Computed values

Q: What does LAK on r2SCAN geometries give for an O atom (bonded to 3 Ga; 2.36 Å from the defect) at an O vacancy holding two H (charge +2; as one H on metal and a hydroxyl; the missing O was bonded to 3 Ga and 1 Zn; nearest metals Ga at 1.8 Å, Ga at 2.0 Å, Ga at 2.4 Å, Zn at 2.7 Å and Ga at 3.5 Å) in amorphous InGaZnO_x (In/Ga/Zn molar ratio 1/4/1) (remark: such values missed their lab check; a learned potential made the glass)?
A: The ¹⁷O quadrupole coupling constant (C_Q) is 5.87 MHz.

Q: What does HSE06 ΔSCF on r2SCAN geometries give for a Ga atom (with a share of the trapped electrons; neighbours O at 1.85, 1.94, 2.01 and 2.19 Å; nearest metal Ga at 2.49 Å; 1.51 Å from the defect) at an O vacancy (charge 0; the missing O was bonded to 3 Ga; nearest metals Ga at 1.5 Å, Ga at 1.5 Å, Ga at 2.0 Å, Ga at 3.2 Å and Zn at 3.3 Å) in amorphous Ga-Zn oxide (Ga:Zn = 5:1) (remark: not checked against measurements; a learned potential made the glass)?
A: The Ga 2p core-level binding energy shift relative to the Ga average in the defect-free film is -0.76 eV.

Q: What does RPBE on rescaled rev-vdW-DF2 geometries give for O diffusion into the Ru(10-11) surface (10.6 O/nm² (7/cell), weakest-bound adatom, surface → subsurface (≤ 2.15 Å deep), most stable site of each, rest on the surface) (remark: not checked against measurements)?
A: The overall barrier height excluding zero-point energy is 2.53 eV.

Q: What does r2SCAN+rVV10 give for the reaction Nb-O + HF → Nb-F + H-O of one molecule with one Nb-O bond in a-Nb2O5 (one bond chosen as representative, 1.9 Å long, coordination 6 O at the attacked Nb and 3 Nb at the leaving O, angles to the bond at that O 106° and 131°) (remark: barely checked against measurements; a learned potential made the glass; probably about 0.2 eV too low, to judge by coupled cluster on molecules; the search is unsure in glasses with a metal; the attacked bond doesn't fully break)?
A: The energy of the transition state with respect to the separated reactants (free molecule and glass) is 0.11 eV.

Task: estimate the ωB97M-V/C-PCM//B3LYP-D4 result for the aqueous cleavage of the Ge-N bond of GeF3-NHGe(OH)3 (a cluster model of the oxidised surface of a nitride of Ge) by water (3 further explicit waters, in pure water, associative path) (remark: this method missed its lab check).
Answer: Gibbs free energy of the reactant complex relative to the separated reactants at 25 °C 22.0 kJ/mol, free-energy difference at 25 °C (first intermediate, an adduct, minus separated reactants) -12.1 kJ/mol, ΔG(IM2) relative to isolated reactants (adduct, T = 25 °C) -19.7 kJ/mol, Gibbs free energy of TS3 (H transfer) relative to the separated reactants at 25 °C -7.1 kJ/mol, Gibbs free energy of the third intermediate (adduct) relative to the separated reactants at 25 °C -25.3 kJ/mol and G_rel (TS4, Ge-O formation, 25 °C, zero at separated reactants) -15.7 kJ/mol

Q: What does HSE06 give for As on Si's site next to F on C's site in 4H-SiC [P63mc] (4H polytype, charge +1, spin 1/2, on the hexagonal site of Si and the quasi-cubic site of C, about C1 symmetry, nucleus: As with 3 C at 1.96 to 2.00 Å, part of the defect, 3.16 Å from the atom with the most spin)?
A: The arsenic-75 quadrupolar coupling constant CQ is -173 MHz, the electric field gradient asymmetry parameter is 0.10, the local spin population from Voronoi analysis is 0.067 electrons, the site-projected net spin of s character (PAW sphere) is 0.032 electrons, the PAW-sphere p spin population of the atom is 0.018 electrons and the d-projected spin magnetization within the atom's PAW sphere is 0.002 electrons.

Task: estimate the G0W0@ωB97X-D3(BJ)//ωB97X-D3(BJ) result for gaseous Si(CF3)Cl2 (name: dichloro(trifluoromethyl)silicon) (remark: not checked against measurements).
Answer: negative of the energy of occupied level 13 relative to vacuum, counted from the highest, degenerate levels grouped 16.0 eV, negative of the energy of occupied level 14 relative to vacuum, counted from the highest, degenerate levels grouped 17.0 eV, negative of the energy of occupied level 15 relative to vacuum, counted from the highest, degenerate levels grouped 17.1 eV, negative of the energy of occupied level 16 relative to vacuum, counted from the highest, degenerate levels grouped 17.5 eV, negative of the energy of occupied level 17 relative to vacuum, counted from the highest, degenerate levels grouped 20.3 eV and negative of the energy of occupied level 18 relative to vacuum, counted from the highest, degenerate levels grouped 20.3 eV

Task: estimate the r²SCAN result for helium trapped by the scandium vacancy in ScAl [Pm-3m, #221] (He adjacent to 8 Al and 6 Sc).
Answer: ħω_min of the three He normal modes (frozen host) 49 meV, ħω_2 of He in the frozen host (ω1 ≤ ω2 ≤ ω3) 49 meV and highest He vibrational frequency ħω in the rigid-lattice approximation 49 meV

Q: What does ωB97X-D3(BJ) give for the homogeneous gas reaction in which Co(CO)3 oxidatively adds Cl2 to afford CoCl2(CO)3?
A: The first reactant's Hirshfeld charge on cobalt is 0.06 e, the r_Cl–Cl (reacting bond, reactant 2) is 1.98 angstrom, the MBO of the reacting Cl–Cl bond in reactant 2 is 1.10 and the second reactant's Hirshfeld charge on the reaction-site chlorine atom is 0 e.

Task: estimate the r²SCAN result for an O atom (bonded to 2 In and 2 Ga; 3.50 Å from the defect) at an O vacancy (charge +2; the missing O was bonded to 2 In and 2 Zn; nearest metals In at 2.0 Å, In at 2.2 Å, Zn at 2.6 Å, Zn at 2.9 Å and Zn at 3.1 Å) in amorphous InGaZnO_x (In/Ga/Zn molar ratio 3/1/1) (remark: not checked against measurements; a learned potential made the glass; includes a lasting rearrangement of the glass; without the cell's charged background, about 0.2 eV higher per unit of positive charge; with the core hole its sign may differ).
Answer: initial-state O 1s core-level shift (CLS) from the mean O binding energy in the defect-free film -0.11 eV and initial-state O 1s core-level binding energy shift relative to the same atom in the defect-free structure 0.25 eV

Q: What does TASK on r2SCAN geometries give for GaN:F (P6₃mc) with [F] = 6.1×10²⁰ cm⁻³ (1.39% of N sites) (q = 0 dopants in a periodic supercell, undoped-host r2SCAN lattice parameters, site symmetry Cs, scalar-relativistic) (remark: not checked against measurements; another form is close in energy, and other methods may prefer it; one dopant per cell can't show mixed charge states)?
A: The number of itinerant carriers in the host bands per dopant is 0.00.

Task: estimate the rev-vdW-DF2 result for the reaction Zr(N(CH3)2)3(Cp)* → Zr(N(CH3)2)3* + (Cp)* on Al-terminated D023-ZrAl3(110) (remark: this method missed its lab check; only an estimate, as no saddle converged).
Answer: transition-state energy relative to the adsorbed reactant 1.23 eV and TS energy vs. gas-phase reactant -0.41 eV

Q: What does r2SCAN on HSE06 geometries give for a lanthanum–tantalum defect pair (La(Hf)–Ta(Hf)) in HfO2 (hafnia) [Pca2_1, #29] (charge -1, spin 1/2, about C1 symmetry, nucleus: Hf with 7 O at 2.04 to 2.24 Å, 3.51 Å from the atom with the most spin) (remark: hardly checked against measurements for such a metal; the electron may be partly the host's own; the isotropic part lacks core polarization)?
A: The isotropic hyperfine coupling constant of ¹⁷⁷Hf is 18.9 MHz and the dipolar ¹⁷⁷Hf hyperfine coupling constant T (A∥ = a_iso + 2T) is 0.64 MHz.

Task: estimate the r²SCAN result for a fluorine–nitrogen defect pair (F(O)–N(O)) in C-type yttria (net charge 0 e).
Answer: mean Bader charge on 2 Y atoms at 3.3 Å from the defect centre 2.17 e, Bader effective charge of an individual O atom at a distance of 3.4 Å from the defect center -1.46 e, Bader effective charge of an individual Y atom at a distance of 3.4 Å from the defect center 2.16 e, Bader effective charge of an individual O atom at a distance of 3.7 Å from the defect center -1.46 e, Bader effective charge of an individual O atom at a distance of 4.2 Å from the defect center -1.47 e and Bader effective charge of an individual O atom at a distance of 4.4 Å from the defect center -1.46 e

Q: What does r2SCAN with a full core hole give for an O atom (neighbours Ga at 1.87 Å (which has 4 O), Ga at 1.89 Å (4 O), In at 2.13 Å (5 O)) in low-density amorphous InGaZnO4 (4.75 g/cm³) (quench 6, defect-free, rearranged to lower energy, 1 eV broadening, energies calibrated to expt. ZnO peak) (remark: not checked against measurements; a learned potential made the glass)?
A: The maximum cross-section σ_max of the 1st of 2 O K-edge absorption peaks is 1.18 Mb and the O K-edge XAS peak cross-section (peak 2 of 2) is 0.47 Mb.

Q: What does ωB97M-V//PBE0-D3(BJ) give for the gas-phase reaction Ni(CO)3(CNMe) → Ni(CO)3 + CNMe (CNMe: methyl isocyanide) (remark: this method missed its lab check; unsure, as CCSD(T) disagrees)?
A: The ΔG_rxn at 700 K and 1 bar is 2 kJ/mol.

Q: What does r2SCAN+rVV10//rev-vdW-DF2 give for the reaction CoH(PF3)4* → Co(PF3)4* + H* on Si-terminated CoSi2(111) precovered with 6.1 Si per nm² (1.49 nm² cell) (remark: the same calculation in rev-vdW-DF2 missed its lab check on clean surfaces' barriers; the barrier may be too low, as DFT didn't follow the whole path)?
A: The transition-state energy relative to the adsorbed reactant is 0.54 eV and the TS energy vs. gas-phase reactant is -0.21 eV.

Task: estimate the r2SCAN+rVV10 result for a surface O atom (bonded to 2 Al, and to Si of the adsorbate; 0.1 Å above the adsorbate-free surface's top heavy atom) beside reacted SiMe2Cl2 (split into C2H6ClSi (on O) and Cl (on Al)) on bare α-Al2O3(0001) (coverage 0.73 per nm²) (remark: other products may be lower).
Answer: distance from O to its nearest bonded Al neighbour 1.85 angstrom, longest O–Al bond length 1.93 angstrom and distance from surface O to the bonded Si atom of the adsorbate 1.69 angstrom

Q: What does harmonic transition-state theory on rev-vdW-DF2 give for the reaction Rh(cod)(Cp)* → Rh(Cp)* + cod* on Rh(211) precovered with 7.9 O per nm² (1.78 nm² cell, cod: 1,5-cyclooctadiene) (remark: this method missed its lab check on clean surfaces' barriers; DFT didn't follow the whole path; may be too fast, as any rise to the separated fragments isn't counted)?
A: The log10 γ (reaction probability per gas-phase collision with the surface, no blocking by the layer, 300 °C) is -4.5.

Q: What does BEEF-vdW on rev-vdW-DF2 geometries give for an ordered monolayer of the thiol C12H23F3S (R-SH → RS* + H*, R = 12,12,12-trifluorododecyl, H* on a surface anion) on bare rutile TiO2(110) (3.49 molecules per nm², 2 per cell) (remark: not checked against measurements; sensitive to the slab's thickness)?
A: The energy change per molecule on reaction of the gas with the uncoated surface (negative if energy is released) is -1.01 eV.

Task: estimate the r²SCAN result for an O atom (bonded to 3 Ga; to 3 Ga and 1 Zn without the defect; 2.21 Å from the defect) at an O vacancy (charge +2; the missing O was bonded to 3 In and 1 Ga; nearest metals In at 2.4 Å, In at 2.4 Å, In at 2.5 Å, Ga at 2.6 Å and Ga at 2.6 Å) in amorphous In-Ga-Zn oxide (In:Ga:Zn = 2:3:1) (remark: not checked against measurements; a learned potential made the glass; includes a lasting rearrangement of the glass; without the cell's charged background, about 0.2 eV higher per unit of positive charge; with the core hole its sign may differ).
Answer: initial-state O 1s core-level shift (CLS) from the mean O binding energy in the defect-free film 0.65 eV and initial-state O 1s core-level binding energy shift relative to the same atom in the defect-free structure 0.34 eV

Task: estimate the ωB97X-D3(BJ) result for the gas-phase protolysis Sc(Me-amd)Cp2 + N2H4 → Sc(Me-amd)(NH2NH)Cp + CpH (Me-amd: N,N'-dimethylacetamidinate).
Answer: distance between the newly bonded Sc and N atoms in the first product 2.00 angstrom, Mayer bond order (MBO) of the newly formed Sc–N bond in the first product 1.15, first product's Hirshfeld charge on scandium 0.46 e, new H–C bond length in the second product 1.11 angstrom and Mayer bond index for the H-C bond formed in the second product 0.92

Task: estimate the PBEsol result for BaTiO3 (perovskite, 8 f.u. cell, 1 Y in place of Ba, 1 Al in place of Ti) (one fully relaxed SQS supercell, Cm symmetry, apc ≤ bpc ≤ cpc) (remark: not checked against measurements).
Answer: unit-cell edge length a 3.934 angstrom, lattice constant b 3.934 angstrom, c-axis lattice constant 4.007 angstrom, Vf.u. 62.01 Å³, avg. ∠M–X–M (X = anion linking MX₆ octahedra) 173.1 degrees and largest absolute difference between a cell angle and 90° 0.2 degrees

Q: What does RPBE//rev-vdW-DF2 give for NH-precovered Mo(321) (10.8 NH per nm²) with adsorbed MoF6 (lateral cell area: 1.11 nm²) (remark: the same calculation in rev-vdW-DF2 missed its lab check on clean surfaces)?
A: The E_ads (negative if bound) is -1.76 eV.

Q: What does ωB97X-D3(BJ) give for the gas-phase protolysis Cu(hfac)(cod) + HCl → Cu(cod)Cl + Hhfac (Hhfac: hexafluoroacetylacetone (enol), cod: 1,5-cyclooctadiene, hfac: hexafluoroacetylacetonate)?
A: The distance between the newly bonded Cu and Cl atoms in the first product is 2.12 angstrom, the Mayer bond order (MBO) of the newly formed Cu–Cl bond in the first product is 0.95, the first product's Hirshfeld charge on copper is 0.32 e, the new H–O bond length in the second product is 0.99 angstrom and the Mayer bond index for the H-O bond formed in the second product is 0.88.

Task: estimate the r2SCAN+rVV10 on rev-vdW-DF2 geometries result for an ordered monolayer of the carboxylic acid C8H8O2 (R-COOH → RCOO* + H*, R = benzyl, H* on a surface anion) on clean AlN(10-10) (4.32 molecules per square nanometre, with 2 in the computational cell) (remark: this kind of calculation missed its lab check; such changes were mostly too negative).
Answer: surface-dipole contribution to the work function change on coating (vacuum-level step, no band bending) -0.75 eV

Task: estimate the BEEF-vdW on rev-vdW-DF2 geometries result for an ordered monolayer of the thiol C4H10S (R-SH → RS* + H*, R = butyl, H* on a surface anion) on adsorbate-free monoclinic ZrO2(001) surface (remark: this kind of calculation missed its lab check).
Answer: coverage Γ with the lowest energy per adsorbed molecule (2.48 or 3.73) 2.48 molecules/nm²

Q: What does r2SCAN molecular dynamics give for the recoil ejection of F from the surface of Si(111), with one Cl on each top Si atom, then modified (Cl replaced by F: 0.9 per nm²) (kick along the outward normal to the F atom, which has 1 F-Si bond to the surface and lies 0.46 Å below the highest atom, 1.15 nm² cell at 0 K) (remark: not checked against measurements)?
A: The outward kinetic energy of escaped fluorine (estimated, 6.7 eV recoil) is 0.13 eV and the outward kinetic energy of escaped fluorine (estimated, 8.328 eV recoil) is 2.07 eV.

Task: estimate the PBEsol ΔSCF on r2SCAN+rVV10 geometries result for a surface Ta atom (bonded to 5 N, and to 2 C of the adsorbate; 0.6 Å below the adsorbate-free surface's top heavy atom) beside intact adsorbed MgCp2 on TaN(100) (cubic, clean, distorted) (surface concentration Γ = 0.65 nm⁻²) (remark: its lab check passed, but had no case like this; the thin slab distorts; the surface is metastable, as it has a lower form; partly dissociated, with a bond stretched by over 18%; the slab is probably too thin, so it may be 0.4 eV off; its calibration, in a metal, may not carry over).
Answer: EB(Ta 4f7/2) (EF = 0, calibrated to one experimental line) 23.76 eV

Q: What does HSE06//r2SCAN+rVV10 give for the removal of one surface atom as H2O(g) on α-quartz SiO2(10-10) with 7.6 vicinal silanols per nm², after adsorbing 0.8 HCl per nm² (A = 1.31 nm² per surface cell) (remark: not checked against measurements; an upper bound)?
A: The E_removal (easiest site found, any ligands from the surface) is 0.80 eV.

Q: What does r²SCAN give for Mo at the Σ3(112)[1-10] symmetric tilt GB in fcc Ir (taking the place of iridium atoms, 1.38 solute atoms per square nanometre) (remark: the solute's site lies off the boundary plane)?
A: The minimum Mo–Ir separation is 2.65 angstrom, the QTAIM (Bader) atomic charge of the Mo solute is 1.21 e and the extra boundary-normal displacement of the grains compared with the clean boundary (positive = expansion) is 0.00 angstrom.

Q: What does a mean-field microkinetic model on RPBE//rev-vdW-DF2 (worse than guessing on published processes) give for thermal ALD of nickel on Ni(111) from nickelocene, then O2, then NH3 (doses: 10 Pa for 2 s then 100 Pa for 10 s then 100 Pa for 10 s, with 5 s purges) (remark: this model missed its lab check; the model has no sink for the precursor's carbon, so any that stays limits growth; saturation is unsure, as dense layers rebuild the surface; no growth of Ni; that may be false, as this functional puts deposition too far uphill)?
A: The net Ni deposition per ALD cycle at 300 °C is 0.00 atoms/nm² and the net Ni deposition per ALD cycle at 400 °C is 0.00 atoms/nm².